Sn3SiGe4 (No. 8), P = 1.5 GPa | r2SCAN | longest Ge–neighbour distance in the first coordination sphere 2.636 Å | volume change -2.447 %
Cs2ThCl5I (No. 107) | r2SCAN | one-third of the trace of the high-frequency dielectric tensor 2.741 | long-wavelength refractive index n∞ averaged over polarisation directions 1.656 | optical birefringence (extraordinary minus ordinary) 0.025
cadmium mercury zinc sulfide Cd3Hg2Zn3S8 (No. 156), -3% biaxial (0001) strain at constant perpendicular cell length | r2SCAN | E_strain 19.00 meV per atom | mean in-plane stress σ∥ (positive = tensile) -4.629 GPa
TaNbGe2Si2 (Amm2) | mBEEF | mean atomic volume 15.1 A^3/atom
Cu2NiSiO4 (No. 10) | vdW-DF-cx | hole effective mass (harmonic mean over directions) 1.753 m0 | maximum spin magnetic moment on a single atom 1.500 μ_B
Tl2O2ClI (No. 25), +3.6% (001) biaxial strain | HLE17 (remark: doubtful: the gap is so narrow that the bands may be crossed or inverted) | calculated E_gap 0.14 eV
stannite Cu2HgGeTe4 (No. 121) | r2SCAN | lowest ω_opt(Γ) (< 0 if imaginary) 36.27 cm⁻¹
Cu2In intermetallic (No. 227) | PBEsol (remark: doubtful: the average over energy may be far from the value at the Fermi level itself, and can even change the other way) | DOS within ~0.2 eV of EF 0.234 states/eV per atom
MgTiZn6 (P4/mmm) | PBEsol | bulk elastic modulus 89 GPa
Sb2GeO5 (No. 36) | PBEsol (remark: without LO-TO splitting) | highest Γ-point phonon frequency 855 cm⁻¹
CaMg2Sb2 (P-3m1), at 2 GPa | WC | calculated smallest valence-to-conduction band gap at the same k-point 1.416 eV
Zr3BN (No. 155) | HSE06 | DOS within ~0.2 eV of EF 0.473 states/eV per atom
Be2Zn2STe3 (No. 115) | PBEsol | formation enthalpy -0.44 eV per atom
zinc-blende magnesium selenide (No. 216) | PET-OMat-S+D3(BJ) (machine-learned potential) | mean atomic volume 25.9 A^3/atom
Ag4SiGeSe5S (No. 8) | PBEsol | highest phonon frequency at q = 0 for the cell used in the calculation 419.2 cm⁻¹ | ΔE_mix vs. Cm Ag4SiGeSe6 and Cm Ag4SiGeS6 11.38 meV per atom
cadmium tin selenide Cd3SnSe4 (No. 121) | PBEsol | mean atomic volume 30.2 A^3/atom
Pd6In3Tl2Ga (Cmmm) | HSE12s | mean atomic volume 17.6 A^3/atom
Hf3TiZn4 (Im-3m) | SevenNet-l3i5 (machine-learned potential) | formation enthalpy -0.20 eV per atom
AgTaPt2 intermetallic (No. 25) | EAM (force field) | mean atomic volume 16.5 A^3/atom
MgPt2 (P-62m) | rev-vdW-DF2 (remark: doubtful: it includes the strain energy of another functional's geometry) | formation enthalpy -0.51 eV per atom
beryllium zinc lead telluride BeZn2PbTe4 (No. 111) | r2SCAN | density ρ 5.696 g/cc | mean nearest-neighbour distance 2.627 Å | a-axis length 6.407 Å | lattice parameter c 6.088 Å | ⟨d⟩ from the Pb site to its 4 NNs 3.033 Å
TiAuIn (F-43m) | SCAN | mean atomic volume 20.3 A^3/atom
potassium gold fluoride K2AuF (No. 166) | vdW-DF2 | lowest ω_opt(Γ) (< 0 if imaginary) 72.21 cm⁻¹
Co2AgAl (P3m1) | WC | DOS within ~0.2 eV of EF 0.810 states/eV per atom | mean Fermi speed 2.927 10⁵ m/s | spin polarization ratio near the Fermi energy -48.96 % | maximum spin magnetic moment on a single atom 1.839 μ_B
Ta2Nb2CN (No. 156), -2% (11-20) biaxial strain | r²SCAN+SOC | DOS within ~0.2 eV of EF 0.356 states/eV per atom | E_strain 18.36 meV per atom | mean in-plane stress σ∥ (positive = tensile) -11.15 GPa
SrHgSn intermetallic (No. 186), -2% uniaxial strain parallel to [0001] | BEEF-vdW | mean atomic volume 30.7 A^3/atom
MnNi2Zn4 intermetallic (No. 166) | PBEsol | DOS within ~0.2 eV of EF 0.506 states/eV per atom | spin polarization ratio near the Fermi energy -23.43 % | modulus of rigidity (Hill average) 41.83 GPa | aggregate Young's modulus Y (VRH) 110.9 GPa | stiffness matrix element C11 237.4 GPa | stiffness matrix element C12 116.3 GPa
RbK3Na4S4 (I4mm), +1.8% shear strain between [100] and [001] | HSE06 | calculated E_gap 3.49 eV
B1 strontium monoxide, +1.6% biaxial (001) strain at constant perpendicular cell length | PBEsol | calculated smallest valence-to-conduction band gap at the same k-point 3.255 eV [experiment: unstrained SrO (NaCl structure, Fm-3m): smallest direct gap 5.79 eV (2 K, at X)]
Zr2PdSi2 (C2/m) | HSE06 | calculated E_gap 0.00 eV
silver gold aluminum oxide AgAuAl2O4 (No. 187), +3% uniaxial strain parallel to [0001] | r2SCAN (remark: without LO-TO splitting) | highest Γ-point phonon frequency 778 cm⁻¹
calcium platinum oxide CaPtO3 (No. 63) | LDA (remark: doubtful: it includes the strain energy of another functional's geometry) | formation enthalpy -1.96 eV per atom